With transition-state theory on RPBE with PBEsol's prefactor, we obtain for a single Pd atom adsorbed at an A-type, square-microfaceted step of Ru(0001) (remark: the same calculation in r2SCAN+rVV10 missed its lab check on barriers) a terrace site-to-site jump frequency per path at 25 °C of 4.9e+09 s⁻¹, a terrace site-to-site jump frequency per path at 100 °C of 1.7e+10 s⁻¹ and a terrace site-to-site jump frequency per path at 250 °C of 6.6e+10 s⁻¹.
Calculations on a single Pd adatom at a B step (with a triangular microfacet) of Pd(111) with transition-state theory on PBEsol (remark: the same calculation in r2SCAN+rVV10 missed its lab check on barriers; the program warned about an electronic state) yield a terrace site-to-site jump frequency per path at 25 °C of 1.6e+10 s⁻¹ and a terrace site-to-site jump frequency per path at 100 °C of 4.1e+10 s⁻¹.